Calculated properties

interface of PbSnO<sub>3</sub> with CaSnO<sub>3</sub>, strained to GdScO<sub>3</sub> (001) by a dielectric-dependent hybrid+SOC (remark: this method failed a lab check: barrier for electrons) → electron barrier from the first layer into the second 0.519 eV